Within r²SCAN, La₄CS₃ (P2/c) is found to have a V/N of 24.7 Å³ per atom.